Calculated properties

diamond cubic Si (space group Fd-3m), O on Si's site, charge -1, 1 unpaired electron, O relaxed off the site, like an interstitial beside a vacancy by HSE06 (partly with r2SCAN force constants) + T-matrix (remark: not checked against measurements; leaves out scattering by the defect's spin or reorientation; from a small supercell, whose images affect the defect strongly) -> phonon frequency at the scattering resonance 2.9 THz
amorphous InGaZnO4 (cooled at 270 K/ps), O atom (bonded to 1 In, 1 Ga and 1 Zn at 1.87 to 2.05 Å), defect-free, quenched sample 7 by LAK on r2SCAN geometries (remark: such values missed their lab check; a learned potential made the glass) -> NQCC C_Q for ¹⁷O 5.10 MHz
reaction CH3C(CH2)C(CH3)CH2O* → dmbd* + O* on Ru(10-15), dmbd: 2,3-dimethylbutadiene by RPBE//rev-vdW-DF2 (remark: not checked against measurements) -> reaction energy with each species adsorbed separately -1.20 eV
α-quartz silica (space group P3221), point defect F_O, at the chemical-potential limit giving the lowest formation energy, Δμ(F) = -4.27 eV, Δμ(O) = -4.53 eV (elemental references) by r2SCAN with HSE06 band edges (remark: not checked against measurements) -> charge-state +1 formation energy (EF at the VB maximum) -2.91 eV, charge-state 0 formation energy (EF at the VB maximum) 2.55 eV, charge-state -1 formation energy (EF at the VB maximum) 7.57 eV, E_form (EF at midgap) 0.99 eV